According to HSE06 on r2SCAN geometries, an In atom (with a share of the trapped electrons; neighbours O at 2.19, 2.25 and 2.28 Å; nearest metal In at 2.80 Å; 1.86 Å from the defect) at an O vacancy (charge 0; the missing O was bonded to 2 In and 1 Ga; nearest metals In at 1.9 Å, In at 1.9 Å, Ga at 3.0 Å, In at 3.1 Å and Ga at 3.5 Å) in amorphous InGaZnO4 (remark: such values missed their lab check, which had only other elements; a learned potential made the glass) has a quadrupole coupling C_Q of ¹¹⁵In of -336 MHz and a field-gradient asymmetry η of 0.25.